At the Boltzmann equation in r²SCAN level, CsHgAlSe3 (C2/c) (temperature: 300) shows an average lattice thermal conductivity at 300 K from the Boltzmann transport equation with r2SCAN of 0.41 W m-1 K-1, a lattice contribution to the thermal conductivity along the least conducting axis at 300 K, calculated by solving the BTE with the r²SCAN functional of 0.30 W m-1 K-1, a ratio of κ$_{L}$ in the most conductive direction to that in the least conductive at 300 K (Boltzmann transport, r²SCAN) of 2.00, a mean phonon Γ/ω (r2SCAN, 300 K) of 3.8 % and a wave-like tunneling fraction of the lattice thermal conductivity at 300 K calculated with r2SCAN of 30 %.
According to HSE06, hexagonal B1 O6 Sb3 (No. 176) has a mean atomic volume of 20.8 Å³/atom.
At the r²SCAN+U level, LiCuFeSnS4 (I-4) shows a largest local moment of 3.44 μB, a μ$_{0M}$ of 0.00 T and a FM stabilisation energy against the most favourable competing order of -4 meV per magnetic atom.
According to r²SCAN+rVV10, Si2P2O (P-3m1) has a formation energy of -0.96 eV atom⁻¹.
According to Boltzmann equation in r²SCAN, rhombohedral Cd1 In1 P1 S1 (No. 160) (temperature: 300) has a mean phonon thermal conductivity at 300 K calculated with the r2SCAN functional of 18.4 W m-1 K-1, a lattice contribution to the thermal conductivity along the least conducting axis at 300 K, calculated by solving the BTE with the r²SCAN functional of 17.90 W m-1 K-1, a ratio of κ$_{L}$ in the most conductive direction to that in the least conductive at 300 K (Boltzmann transport, r²SCAN) of 1.04, a ⟨Γ/ω⟩ (phonon BTE, r2SCAN, 300 K) of 0.64 % and an off-diagonal share of the lattice thermal conductivity at 300 K from r2SCAN Boltzmann transport of 0.30 %.
At the r²SCAN+rVV10 level, SiOF6 (Cm) shows a magnetic moment of 0.00 μB/atom.
At the HSE06 level, ZnInNS (P3m1) shows a calculated direct gap E$_{g}$^dir of 1.03 eV.
According to r²SCAN+rVV10, trigonal Au8 Ga14 K1 (No. 164) has a maximum directional plasma frequency ω$_{p}$,max of 6.02 eV and a plasma frequency spread Δω$_{p}$ (max − min) of 5.21 eV.